Simulation summary

r2SCAN predicts that Rh (Fm-3m) (under [111] uniaxial tensile stress) (remark: run without spin, though a magnetic state lies lower at the highest stress; past the first instability in r2SCAN) has a shortest interatomic distance d(Rh–Rh) at the highest stress for pairs that were neighbours before straining of 2.61 angstrom and a longest Rh–Rh bond length at peak stress (bonds as defined in the unstrained crystal) of 3.03 angstrom.